{"compound": "polar orthorhombic (Pca21) ZrO2 with Gd on 6.25% of the cation sites and compensating vacancies on 1.56% of the O sites", "system": "single-domain (111) epitaxial film at +2% in-plane biaxial strain, single Zr30Gd2O63 SQS, 1 ∥ long axis, 3 ∥ polarization defined relative to the fluorite phase", "method": "PBEsol", "remark": "not checked against measurements", "elastic stiffness constant C11 [GPa]": 284, "elastic stiffness constant C22 [GPa]": 351, "elastic stiffness constant C33 [GPa]": 355, "elastic stiffness constant C23 [GPa]": 116, "elastic stiffness constant C13 [GPa]": 85, "elastic stiffness constant C12 [GPa]": 110}
{"compound": "Al3Pd2Ca", "space_group": "P6/mmm, hexagonal", "system": "r²SCAN geometry", "method": "LAK + Boltzmann transport with a constant mean free path", "remark": "not checked against measurements", "transverse orbital magnetoresistance Δρ/ρ at Bλ = 100 T nm (averaged over three axes) [%]": 8.2, "transverse orbital magnetoresistance Δρ/ρ at Bλ = 1000 T nm (averaged over three axes) [%]": 130, "orbital LMR at B × MFP = 100 T nm (mean of three axes) [%]": 3.4, "orbital LMR at B × MFP = 1000 T nm (mean of three axes) [%]": 37}
{"compound": "reaction MoH2Cp2* + H* → MoHCp2* + H2* on Mo(110) precovered with 11.4 H per nm²", "system": "slab area 1.75 × 10⁻¹⁴ cm² per cell", "method": "RPBE//rev-vdW-DF2", "remark": "an adsorbed state may be short-lived; the barrier may be far too high, as the path may not begin at the reactant's lowest pose", "reaction barrier referenced to the separately adsorbed reactants [eV]": 2.85}
{"compound": "Si3N4", "system": "Si PKA, β-Si3N4 lattice, 182 atoms, T = 0 K, primary knock-on atom with 4 bonds to N, launched along [-0.11 -0.13 0.24 1] at 23° to the vector to a bonded neighbour, aimed to miss the N atom 1.6 Å ahead by 0.7 Å", "method": "r2SCAN molecular dynamics", "maximum PKA displacement at a recoil energy of 11.9 eV [Å]": 1.04, "maximum PKA displacement at a recoil energy of 17.2 eV [Å]": 1.35, "maximum PKA displacement at a recoil energy of 20.6 eV [Å]": 1.51, "maximum PKA displacement at a recoil energy of 24.8 eV [Å]": 1.69, "maximum PKA displacement at a recoil energy of 29.7 eV [Å]": 1.88, "maximum PKA displacement at a recoil energy of 35.7 eV [Å]": 2.08}
{"compound": "F-terminated amorphous HfO2 (6.7 F nm⁻²)", "system": "reaction BuSH → SBu* + H* (by S-H scission; BuSH = butanethiol), 1.19 nm² of surface per supercell", "method": "r2SCAN+rVV10", "remark": "this method missed its lab check on barriers; one patch of a glass that a learned potential made; the slab has a lower form", "transition-state energy relative to the separated reactants [eV]": -0.56}
{"compound": "bare Ru(0001) versus amorphous Al2O3 with 7.2 OH per nm²", "system": "initial uptake of isopropoxodimethylaluminium after the inhibitor acetic acid (100 Pa; a full layer wherever it stays), precursor at 10 Pa", "method": "transition-state theory on rev-vdW-DF2//r2SCAN+rVV10 (no better than guessing on published processes)", "remark": "this method missed its lab check on sticking probabilities; first steps on ideal surfaces, not a film's selectivity; one patch of a glass that a learned potential made; the limits are for a further step that takes 1 s or no time; the slab has a lower form; this approach missed its lab check on selectivity; uptake on Al2O3 may be too low; uptake on Ru(0001) may be too low", "log10 uptake-rate ratio, Ru(0001) over Al2O3, at 150 °C (lower bound)": 5.3, "log10 uptake-rate ratio, Ru(0001) over Al2O3, at 250 °C (lower bound)": 4.9, "log10 uptake-rate ratio, Ru(0001) over Al2O3, at 350 °C (lower bound)": 3.8, "orders of magnitude by which uptake on Ru(0001) is faster than on Al2O3 at 150 °C, upper limit": 7.6, "orders of magnitude by which uptake on Ru(0001) is faster than on Al2O3 at 250 °C, upper limit": 6.8, "orders of magnitude by which uptake on Ru(0001) is faster than on Al2O3 at 350 °C, upper limit": 5.4}
{"compound": "the reaction NH3* → NH2* + H* on Al-terminated RuAl(100)", "method": "r2SCAN+rVV10//rev-vdW-DF2", "remark": "the same calculation in rev-vdW-DF2 missed its lab check", "barrier height from the adsorbed reactant to the transition state [eV]": 1.09, "transition-state energy relative to the gas-phase reactant [eV]": 0.09}
{"compound": "Wulff shape of zinc blende (F-43m) AlN", "system": "bare, built from the faces (110)", "method": "r2SCAN+rVV10", "remark": "not checked against measurements", "area share of the (110) faces [%]": 100}
{"compound": "MoO2Cl2 adsorbed on Si(111), with one CH3 on each top Si atom", "system": "coverage 0.87 per nm², intact", "method": "rev-vdW-DF2//r2SCAN+rVV10", "remark": "not checked against measurements; the gap nearly closes, so it's sensitive to the cell and method", "ΔE_ads (negative means binding) [eV]": -0.32}
{"compound": "neutral K atom interacting with a neutral Os atom in vacuum", "system": "lowest-lying state found, measured from the free-atom dissociation limit", "method": "scalar-relativistic ωB97M-V", "remark": "not checked against measurements; lacks spin-orbit coupling, which matters here", "pair interaction energy at an interatomic distance of 1 Å [eV]": 141.6, "pair interaction energy at an interatomic distance of 1.1 Å [eV]": 89.88, "pair interaction energy at an interatomic distance of 1.2 Å [eV]": 57.98, "pair interaction energy at an interatomic distance of 1.3 Å [eV]": 37.68, "pair interaction energy at an interatomic distance of 1.4 Å [eV]": 24.38, "pair interaction energy at an interatomic distance of 1.5 Å [eV]": 15.42}
{"compound": "reaction Sc(Me-amd)Cp2* + H* → Sc(Me-amd)(Cp)* + CpH* on Al/Sc-terminated Al3Sc(111)", "system": "Me-amd: N,N'-dimethylacetamidinate", "method": "harmonic transition-state theory on optB88-vdW//rev-vdW-DF2", "remark": "the same calculation in rev-vdW-DF2 missed its lab check on barriers; the path may rise further; only an estimate, as no saddle converged", "log₁₀(k_1/s⁻¹), forward step, per site with θ = 1 for each adsorbed reactant, T = 200 °C": -1.1, "log₁₀(k_1/s⁻¹), forward step, per site with θ = 1 for each adsorbed reactant, T = 300 °C": 1.5, "log₁₀(k_1/s⁻¹), forward step, per site with θ = 1 for each adsorbed reactant, T = 400 °C": 3.4, "log10 of the reverse rate coefficient in s⁻¹ per surface site at 300 °C, for unit coverages of the reacting species": 1.1}
{"compound": "gaseous GaH2", "system": "name: gallium dihydride", "method": "binary-encounter-Bethe (BEB) theory on Hartree-Fock orbitals with an ωB97M-V threshold", "remark": "not checked against measurements", "maximum total electron-impact ionization cross section [Å²]": 4.39, "electron energy at the peak of the ionisation cross section [eV]": 60}
{"compound": "a single Au adatom on bare α-quartz SiO2(0001), closed by siloxane bridges", "method": "HSE06//r2SCAN+rVV10", "remark": "the same calculation in r2SCAN+rVV10 missed its lab check on barriers", "lowest hopping diffusion barrier [eV]": 0.000, "adatom migration barrier for hopping in the second most favourable direction [eV]": 0.003}
{"compound": "bond scission in a free As(SH)2 molecule to form As(SH) and SH", "method": "r2SCAN-D4//ωB97X-D3(BJ)", "remark": "not checked against measurements", "BDE at 0 K [eV]": 2.56}
{"compound": "SiF4 adsorbed at the bare (-111) face of monoclinic ZrO2", "system": "coverage 0.75 per nm², reacted: split into SiF3 (on O and Zr) and F (on Zr), 1 Si-F bond opened", "method": "rev-vdW-DF2//r2SCAN+rVV10", "remark": "not checked against measurements; other products may be lower", "reactive adsorption energy from the gas (negative if exothermic) [eV]": -1.96}
{"compound": "CH3I adsorbed on the Ir (111) facet", "method": "detailed balance with unit sticking on optB88-vdW//rev-vdW-DF2", "remark": "the same calculation in rev-vdW-DF2 missed its lab check on binding energies", "log10 k_des (s⁻¹) at 200 °C": 4.7, "log10 k_des (s⁻¹) at 300 °C": 6.5, "log10 k_des (s⁻¹) at 400 °C": 7.7}